At the DFT-r2SCAN level, Zr3NiRhAuAl3 (space group P-6) shows an interband ε2 (0.5 eV) of 21, an interband ε2 (0.75 eV) of 30, an interband ε2 (1 eV) of 41, an interband ε2 (1.25 eV) of 35, an interband ε2 (1.5 eV) of 30 and an interband ε2 (2 eV) of 23.

At the DFT-r2SCAN level, LaPdAu3 (space group P21/m) shows a mean Bader basin volume (La) of 20.6 Å³, a mean Bader basin volume (Pd) of 19.1 Å³ and a mean Bader basin volume (Au) of 21.4 Å³.